First-principles data

[SevenNet-0 (machine-learned potential)] rhombohedral ordered Mg2AsBr0.25Cl0.75 in R-3m (remark: doubtful: the cell and its end members may not have kept one structure): ΔE_mix vs. R-3m Mg2AsBr and R-3m Mg2AsCl = 1.031 meV per atom